DFT results

formula	space group	case	method	remark	result
Cr3Si-type Nb3Sb	-	at 6 GPa	WC	doubtful	density of states within about 0.2 eV of the Fermi level 0.458 states/eV per atom
CNb2Si	#187	-	PET-OMAD-S (machine-learned potential)	-	formation energy -0.41 eV/atom
delta′-NNb	-	+2% biaxial strain in the (0001) plane	DFT-PBEsol	-	resistivity times mean free path, ρλ (in the basal plane) 21.51 10⁻¹⁶ Ω m²; resistivity times mean free path, ρλ (along c) 14.39 10⁻¹⁶ Ω m²; energy relative to the unstrained cell 18.49 meV/atom; mean in-plane stress, positive in tension 13.68 GPa
CHfNNb	#109	-	PET-OMat-S (machine-learned potential)	-	shear modulus (Hill average) 154.6 GPa; Young's modulus (Hill average) 386.3 GPa; elastic constant C11 565.4 GPa; elastic constant C12 122.6 GPa; elastic constant C13 118.4 GPa; elastic constant C33 473.2 GPa